Calculated properties

ωB97M-V//ωB97X-D3(BJ) gives the gas-phase ligand exchange Rh(CH2CHCH2)(CO)2 + In(CH3)3 → Rh(CH3)(CO)2 + In(CH2CHCH2)(CH3)2 a transmission coefficient κ (Eckart tunneling, highest TS, 100 °C) of 1, a transmission coefficient κ (Eckart tunneling, highest TS, 200 °C) of 1, a transmission coefficient κ (Eckart tunneling, highest TS, 300 °C) of 1 and a transmission coefficient κ (Eckart tunneling, highest TS, 400 °C) of 1.

LC-ωPBE-D3(BJ)/SMD//B3LYP-D4 predicts that aqueous-phase HF₂⁻-induced scission of the phosphorus–oxygen bond in PO(OH)₂-OPO(OH)₂ (a cluster representing phosphorus-doped silica glass) (plus 3 explicit H2O, etchant conc. 1 M, proceeding associatively) (remark: this method missed its lab check) has a relative Gibbs energy of intermediate 1 (adduct, 25 °C, separated reactants = 0) of 12.8 kJ mol⁻¹.

r²SCAN+rVV10 + harmonic transition-state theory on rescaled rev-vdW-DF2 geometries and vibrations gives inward diffusion of H at the Si/Ti-terminated C54-TiSi2(131) surface (axes a < b < c, the most weakly bound atom of an adsorbed layer of 9.5 H atoms/nm² (7 per cell), with the others left on the surface, from its most stable site on the surface to that up to 2.15 Å deep, no tunneling) (remark: not checked against measurements) a decadic logarithm of the 200 °C rate coefficient in s⁻¹ of 3.2, a decadic logarithm of the 300 °C rate coefficient in s⁻¹ of 4.9 and a decadic logarithm of the 400 °C rate coefficient in s⁻¹ of 6.1.

HSE06 on r²SCAN+rVV10 geometries gives (Ca, Zr) co-doped layered hexagonal AlN with 8.33% Ca and 8.33% Zr on the cation sites, layers held flat (ε_xx = ε_yy = -2% referred to the wurtzite phase's (0001) plane, one SQS realization, Al₄₀Ca₄Zr₄N₄₈) (remark: not checked against measurements) an energy relative to the wurtzite film of 500.2 meV per formula unit.

HSE06 ΔSCF on r²SCAN+rVV10 geometries gives a surface Zn atom (bonded to 4 O; 1.3 Å below the adsorbate-free surface's top heavy atom) beside the adsorbed product of the step OH* + HCOOH → O2CH* + H2O on hydroxylated wurtzite ZnO(0001) (5.6 bridging OH/nm²) (0.92 nm⁻² coverage) (remark: the slab has an unscreened polarization field; the slab's own field lowers the top's lines by roughly 0.2 eV against the substrate's; the product may have lower forms) a zinc 2p3/2 core-electron binding energy shift (ΔCEBE) from the same level in the substrate of 0.77 eV.

rev-vdW-DF2 gives the band of the O-H stretch of OH bonded to Ga (one mode per cell) at the reacting site before the step O-SnMe3* + H2O → O-SnMe2(OH)* + CH4 (earlier: SnMe4 binds at O-H and loses Me as CH4) on a-InGaZnO₄ terminated by OH at an areal density of 6.9 nm⁻² (simulation cell of 1.2 nm²) (remark: not checked against measurements; one small patch, and a learned potential made the glass) an absolute IR intensity A per cell (E-field perpendicular to the surface) of 4.6 km/mol.

r²SCAN predicts that an O atom (bonded to 3 Ga; 2.43 Å from the defect) at an O vacancy holding two H (charge 0; as two H on metals; the missing O was bonded to 2 Ga and 1 Zn; nearest metals Ga at 1.7 Å, Zn at 1.8 Å, Ga at 2.1 Å, Ga at 3.0 Å and Ga at 3.3 Å) in non-crystalline Ga-Zn oxide of metal composition Ga:Zn = 2:1 (remark: such values missed their lab check; a learned potential made the glass) has a ¹⁷O quadrupolar coupling constant C_Q of -3.03 MHz and a quadrupolar asymmetry of 0.67.

r²SCAN predicts that an O atom (bonded to 2 In and 2 Zn; 2.90 Å from the defect) at an O vacancy with one H 2.5 Å away (charge -1; as H on metal; the missing O was bonded to 2 In, 1 Ga and 1 Zn; the metals nearest to the vacant site are In at 1.8 Å, In at 1.9 Å, In at 2.7 Å, In at 3.3 Å and Ga at 3.6 Å) in amorphous In-Ga-Zn oxide (In:Ga:Zn = 5:1:3) (remark: such values missed their lab check; a learned potential made the glass; it may ionize in a larger cell; metals trap two of the electrons, and in HSE06 such forms are almost never as stable as charge +1) has a ¹⁷O quadrupolar coupling constant C_Q of -1.83 MHz and a quadrupolar asymmetry of 0.89.

DD-PBE0 gives an O vacancy occupied by a single H atom in amorphous In-Hf-Zn-O (In:Hf:Zn = 3:1:2) (E_F = CBM, chemical-potential references ½O₂, ½H₂) (remark: a learned potential made the glass; not checked against measurements) a standard deviation of the formation energy over sites, charge state +1 of 0.27 eV.

r²SCAN+rVV10 predicts that the etch step *Ga + *AsH2 + HF(g) → *Ga-F + AsH3(g) (HF turning AsH2 into AsH3; once the site has reacted with 2 HF) on bare GaAs(110) (1.35 nm² cell) has a Ga-F distance at the transition state (a bond that the reaction forms) of 1.90 Å, a As-H distance at the transition state (a bond that the reaction forms) of 1.64 Å, a scissile F–H bond length in the transition structure of 1.28 Å, a scissile As–Ga bond length in the transition structure of 2.46 Å and a lower bound for the imaginary wavenumber at the transition state of 428 1/cm.

DD-r²SCAN predicts that the (C_O–Sn_Hf) defect complex in baddeleyite-type hafnia (O site with Hf coordination number 3 and average bond distance 2.08 Å, supercell moment 1 μB for charge +3, 0 μB for charge +2) (remark: it has rearranged away from the named sites; one charge is never the lowest (negative U); the host also self-traps holes; such values missed their lab check) has a vertical PL energy, valence band hole captured by the defect at q = +2 of 1.35 eV and a vertical optical transition energy for hole ionization at q = +3 of 4.09 eV.

rev-vdW-DF2 predicts that IrF₂ on the (100) surface of iridium (remark: some starts fell apart, so it may be short-lived) has a nearest-neighbor distance from adsorbate Ir to surface Ir of 2.55 Å and a maximum Ir-F bond length within the adsorbate of 1.93 Å.

HSE gives the (Ge_Al–Y_Al) defect complex in alpha-aluminum oxide (charge 0, spin 1/2, about C3 symmetry, nucleus: O with 4 Al at 1.83 to 1.99 Å, 4.19 Å from the atom with the most spin, mean of 3 alike) (remark: this charge is never the stable one) an isotropic hyperfine interaction with the oxygen-17 nucleus of -5.39 MHz, a ¹⁷O anisotropic hfi parameter (A∥ − a)/2 of -0.75 MHz, a C_Q(¹⁷O) of 2.19 MHz, a η_EFG of 0.69, an integrated spin magnetization in the atom's Voronoi volume of 0.005 electrons and a s-orbital spin population in the atom's PAW sphere of 0.001 electrons.

RPBE//rev-vdW-DF2 gives (CH3)3CNH2 adsorbed on Rh(111) precovered with 1.9 (EtCp) per nm² (1.57 nm² cell) (remark: the same calculation in rev-vdW-DF2 missed its lab check on clean surfaces; the clean surface's cell may differ in width) an adsorption energy penalty vs. the clean surface (positive = weaker binding) of 0.14 eV.

G0W0@ωB97X-D3(BJ)//ωB97X-D3(BJ) gives gaseous RuF(CO)2 (name: dicarbonylfluororuthenium) (remark: not checked against measurements) a binding energy of occupied level 13 counted down from the HOMO, degenerate levels counted once of 33.9 eV and a binding energy of occupied level 14 counted down from the HOMO, degenerate levels counted once of 35.2 eV.

r²SCAN molecular dynamics gives the recoil ejection of SiF from the surface of initially bare β-Si3N4(10-10), then modified (added HF: 0.8 per nm²) (15.37 eV of recoil energy imparted along the outward normal to the entire SiF moiety, attached via 3 Si–N bonds with its Si lying 1.58 Å beneath the topmost atom, 1.32 nm² simulation cell, 0 K, single run) a largest substrate-atom displacement u_max at the instant the emitted SiF gets clear of 0.93 Å.

PBEsol (partly with r²SCAN force constants) + T-matrix gives O_P in c-boron phosphide (defect charge of +1) (remark: not checked against measurements) a lowest frequency of resonant phonon scattering, identified from phase shifts, sharp or broad of 9.5 THz.

rev-vdW-DF2 predicts that an ordered monolayer of the alcohol C12H26O (R-OH → RO* + H*, R = dodecyl, H* on a surface anion) on uncovered β-Ga₂O₃ (010) surface (3-molecule cell, 4.37 molecules/nm²) (remark: not checked against measurements; the uncoated surface has a lower, rebuilt form) has a SAM formation energy per molecule vs the unfunctionalized surface and gas-phase precursor (negative if exothermic) of -2.67 eV and a ΔE_rxn per unit area (vs uncoated surface + gas, negative if exothermic) of -11.7 eV/nm².

RPBE//r²SCAN+rVV10 gives the reaction N(surface) + 3 HF(g) → 3 F(surface) + NH3(g) on GaN(0001), with three F for every four top Ga atoms, after replacing 2.9 N per nm² by 3 F each (1.05 nm² cell) (remark: not checked against measurements; a rebuilt layer, which a real surface needn't reach; the polar slab has an unscreened field) an integral reaction energy at this coverage, averaged from zero coverage of -1.83 eV and an average ΔE of reaction over the coverage range from 1.9 per nm² to the present coverage of -2.45 eV.

LAK with a full core hole on r²SCAN geometries predicts that an O atom (neighbours Zn at 1.84 Å (which has 4 O), Zn at 1.85 Å (4 O), Zn at 1.94 Å (4 O)) in non-crystalline Ga-Zn oxide of metal composition Ga:Zn = 1:1 (quenched structure 1, no defects, broadening of 1 eV, energy axis shifted so the ZnO peak matches experiment) (remark: not checked against measurements; a learned potential made the glass) has an O K-edge absorption cross section at the 1st of 3 peaks of 0.87 Mb, an O K-edge absorption cross section at the 2nd of 3 peaks of 0.37 Mb and an O K-edge XANES peak cross-section (peak 3 of 3) of 0.40 Mb.

HSE06 ΔSCF on HSE06+D3(BJ) geometries predicts that a Hf atom (bonded to 6 O at 1.92 to 2.39 Å; 2.5 Å from the defect's centre; 6.1 Å into the amorphous HfO2 from the interface) at an O vacancy (charge +2; 4.2 Å into the amorphous HfO2 from the interface) in a stack of a-HfO₂/ML-MoS₂ (remark: atoms' shifts narrowly missed their lab check; one small model of the interface; the frozen core made Hf's shifts 21% too large in test molecules) has a Hf 4f CLS vs. mean BE inside defect-free a-HfO₂ of 0.48 eV.

DD-PBE0 on HSE06 geometries predicts that the (Ga_Zr–V_O) defect complex in m-zirconium dioxide (charge -2, spin 1/2, on the O site with 3 Zr at a mean 2.09 Å, about C1 symmetry, nucleus: Ga with 2 O at 1.93 to 2.14 Å, part of the defect, 2.99 Å from the atom with the most spin) has a C_Q(⁶⁹Ga) of -49.9 MHz and an integrated spin magnetization in the atom's Voronoi volume of 0.059 electrons.

LAK on r²SCAN geometries predicts that an O atom (bonded to 4 In; to 3 In without the defect; 3.31 Å from the defect) at interstitial H (charge -1; as a hydroxyl; nearest metals In at 2.3 Å, In at 2.6 Å, In at 2.7 Å, In at 2.9 Å and In at 3.0 Å) in amorphous-phase In₂O₃ (remark: such values missed their lab check; a learned potential made the glass; metals trap two of the electrons, and in HSE06 such forms are almost never as stable as charge +1; includes a lasting rearrangement of the glass; the sign means little, as η is near 1) has a ¹⁷O quadrupolar coupling constant C_Q of -2.69 MHz.

HSE predicts that an added C atom (bonded to 3 O at 1.23 to 1.31 Å; 2.1 Å into the amorphous InGaZnO4 from the interface) at C on O's site with added H (charge +7; 2.8 Å into the amorphous InGaZnO4 from the interface) in a stack of a-Al₂O₃/a-InGaZnO₄ stack (remark: one small model of the interface; includes a wider rearrangement of the stack; an unsure alignment; atoms move off their sites) has an IAO atomic charge of carbon in the electronic ground state of 0.71 e.